Simulation summary

r2SCAN run on Sr5Mo2N7 (strontium molybdenum nitride) in P-1 finished: single-crystal elastic constant C11 = 135 GPa, single-crystal elastic constant C12 = 46.7 GPa, single-crystal elastic constant C13 = 50.7 GPa, single-crystal elastic constant C22 = 128 GPa, single-crystal elastic constant C23 = 47.6 GPa, single-crystal elastic constant C33 = 127 GPa
r2SCAN run on S4SiY6 in Cmcm finished: magnetisation μ0M = 0.034 T, degree of spin polarisation at the Fermi energy = 5 %
r2SCAN run on ordered W0.5Mo0.5O3 in P21/c finished: NN Mo–O separation = 1.90 angstrom, NN W–O separation = 1.90 angstrom
r2SCAN run on Sr2MgIn2 in C2/m finished: intraband plasma frequency = 3.02 eV, rms electron group velocity at EF = 3.70 ×10⁵ m/s, electrical resistivity times electron MFP = 22.1 ×10⁻¹⁶ Ω m², min. plasma freq. = 2.64 eV, ħω_p (max) = 3.52 eV, resistivity × MFP along the best axis = 16.5 ×10⁻¹⁶ Ω m²
r2SCAN+U+rVV10 run on FeSn2F6 (iron tin fluoride) in P-1 finished: NN Fe–F separation = 2.02 angstrom, NN Sn–F separation = 2.21 angstrom
r2SCAN run on Y2Pt3ZnSi4 (yttrium platinum zinc silicide) in P-4m2 finished: volume = 17.1 Å3/atom
r2SCAN run on intermetallic Ni4Rh5 in I4/mmm finished: net magnetic moment μ = 0.85 Bohr magnetons per atom
r2SCAN run on MgTiPd2Sb2 (magnesium titanium palladium antimonide) in I-42d finished: band gap Eg neglecting spin-orbit coupling (r2SCAN) = 0.49 eV
r2SCAN run on intermetallic Ti3MoPd2 in Cmmm finished: main component Vzz of the EFG tensor at Mo = 2.41 ×10²¹ V/m², asymmetry parameter of the electric field gradient at Mo = 0.38, unsigned quadrupole coupling constant (QCC) of Mo = 1.28 MHz, maximum molybdenum nuclear quadrupole resonance (NQR) frequency = 0.374 MHz
r2SCAN run on Au4HgP10 in R3m finished: density of states at the Fermi level = 0.44 per eV per atom
r2SCAN run on Ti2Rh in Cmcm finished: absorptive part of the interband relative permittivity at 0.5 eV = 61, absorptive part of the interband relative permittivity at 0.75 eV = 45, absorptive part of the interband relative permittivity at 1 eV = 44, absorptive part of the interband relative permittivity at 1.25 eV = 44, absorptive part of the interband relative permittivity at 1.5 eV = 41, absorptive part of the interband relative permittivity at 2 eV = 23
r2SCAN run on La5Nb2O12 (lanthanum niobium oxide) in C2/m finished: bulk elastic modulus = 141 GPa
r2SCAN run on intermetallic Pd12Pt3In in P4/mmm finished: net magnetic moment μ = 0.20 Bohr magnetons per atom
r2SCAN+U run on N2NiO6 in Pa-3 finished: NN N–O separation = 1.25 angstrom, NN Ni–O separation = 2.07 angstrom
r2SCAN+U run on BiFeO6Sb in P312 finished: L* (CIELAB colour) = 47, a* coordinate in CIELAB color space = -9, CIELAB yellow-blue coordinate b* = -3, chroma in the CIE L*a*b* colour space = 9
r2SCAN+rVV10 run on C10H8O5 in P-1 finished: average Bader charge of C = 0.31 e, average Bader charge of H = 0.40 e, average Bader charge of O = -1.25 e
r2SCAN run on intermetallic In8Ga2Sn in C2/m finished: spectral width of the hyperbolic regime = 0.00 eV, avg. Im ε_inter for λ from 800 to 2500 nm = 93
r2SCAN+rVV10 run on RbK2Au3As2 (rubidium potassium gold arsenide) in R-3m finished: convex hull distance ΔE_hull = 0.0 meV atom⁻¹, cohesive energy = 3.09 eV per atom, density ρ = 6.89 g/cm3, DFT+SOC formation energy = -0.550 eV per atom
r2SCAN run on CDyF2Sm in P3m1 (remark: 4f levels left out) finished: convex hull distance ΔE_hull = 4 meV atom⁻¹, density ρ = 7.90 g/cm3
r2SCAN run on Y12Fe6Ge (yttrium iron germanide) in Im-3 finished: Y local moment = -0.14 Bohr magnetons, Fe local moment = 2.24 Bohr magnetons, Ge local moment = 0.03 Bohr magnetons
HSE06 run on ErVO4 (erbium vanadium oxide) in I41/a (remark: 4f levels left out) finished: theoretical Eg = 4.27 eV
r2SCAN run on CaAgAs (calcium silver arsenide) in Pnma finished: bulk elastic modulus = 66 GPa
r2SCAN run on intermetallic Ti3Cr8Al in R3m finished: heat of formation = 0.10 eV per atom
r2SCAN run on CaIrP in I41md finished: Ir 5d electron count per atom (filled states) = 8.3, occupied Ir 5d band center relative to the Fermi level = -3.06 eV, P 3p electron count per atom (filled states) = 3.9, occupied P 3p band center relative to the Fermi level = -4.49 eV
r2SCAN run on Zr6AlSe2 (zirconium aluminum selenide) in Pnnm finished: volume = 20.8 Å3/atom
r2SCAN+rVV10 run on C8H8DyNO9 in P-1 finished: single-crystal elastic constant C44 = 26.2 GPa, single-crystal elastic constant C55 = 10.6 GPa, single-crystal elastic constant C66 = 5.3 GPa, single-crystal elastic constant C14 = -9.1 GPa, single-crystal elastic constant C15 = -2.0 GPa, single-crystal elastic constant C16 = 1.5 GPa
r2SCAN run on Sc3Ru3Ga2B (scandium ruthenium gallium boride) in P-62m finished: rigidity modulus = 78.9 GPa, Young's modulus of elasticity = 202 GPa, transverse contraction ratio = 0.28, density ρ = 7.25 g/cm3, bulk modulus = 152 GPa, universal anisotropy = 0.06
HSE06 run on K2MnVBr6 in P21/c finished: theoretical Eg = 3.43 eV
r2SCAN+U shifted to the HSE06 gap run on FeGe2O7Pr in P21/c finished: 589 nm refractive index along an indicatrix axis inclined at 53° to a = 1.89, refractive index n for 589 nm light polarised at 25° to the c axis = 1.93, b-axis refractive index at 589 nm = 2.00
r2SCAN run on Y2Zn3Ga2 in C2/m finished: heat of formation = -0.54 eV per atom
r2SCAN run on YVB4 (yttrium vanadium boride) in P6/mmm finished: σ_abs/V for a small spherical nanoparticle in water at λ = 400–700 nm = 15 μm²/μm³, σ_abs/V for a small spherical nanoparticle in water at λ = 700–1350 nm = 4.7 μm²/μm³
r2SCAN+U+rVV10 run on Cs2MoBr4Cl2 in C2/m finished: volume = 32.1 Å3/atom